Compound  Symmetry  System  Method  Bulk modulus [GPa]
LaCoAs2  P4/nmm  no spin  r²SCAN  100